Computed values

When hafnium thallium gallium nitride (Hf4TlGaN2) (space group P-6m2) is calculated with GGA-PBEsol, the ΔE_f is -1.18 eV atom⁻¹.